Calculated properties

According to PET-OMAD-S (machine-learned potential), cubic platinum monosilicide [Pm3̄m, #221] has an energy relative to the Pnma structure of 435.9 meV/atom. At the DFT-LDA level, orthorhombic germanium(II) sulfide [Cmcm, #63] shows an energy relative to the Pnma structure of 24.53 meV/atom. According to DFT-LDA, GeSe [P63/mmc] (remark: doubtful: it includes the strain energy of another functional's geometry) has an energy relative to the Pnma structure of 55.80 meV/atom. At the PET-OMat-S (machine-learned potential) level, orthorhombic nickel monosilicide [Pmmn, #59] shows an energy relative to the Pnma structure of 22.89 meV/atom. According to LDA (VWN), cubic stannous sulfide [F4̄3m, #216] (remark: doubtful: it includes the strain energy of another functional's geometry) has an energy relative to the Pnma structure of 395.5 meV/atom. According to rigid-ion Morse (force field), orthorhombic dimagnesium silicate [Pbam, #55] has an energy relative to the Pnma structure of 118.7 meV/atom. According to GGA-PBE, cubic strontium tin oxide [Pm3̄m, #221] has an energy relative to the Pnma structure of 48.30 meV/atom. At the PET-OMat-S (machine-learned potential) level, cubic YNi [Pm3̄m, #221] shows an energy relative to the Pnma structure of 62.78 meV/atom.